compound, symmetry, case, theory, energy of substitution [eV]
hexagonal AlSc₂, "P6₃/mmc, no. 194", "Ge dopant on an Al site, substitution level 1/12", SevenNet-0 (machine-learned potential), -1.0